{"compound": "one He atom on free-standing graphene with a trivacancy", "system": "in the physisorbed state", "method": "r2SCAN+rVV10", "distance along the surface normal from the sheet mid-plane [Å]": 2.79, "in-plane distance from the defect centre [Å]": 0.12, "atoms-in-molecules (Bader) charge of the helium atom [e]": -0.01, "nearest-neighbour He(guest)–C(sheet) separation [Å]": 3.24, "maximal single-atom displacement in the host sheet [Å]": 0.01, "total magnetic moment μ_tot (spin contribution) [μ_B]": 1}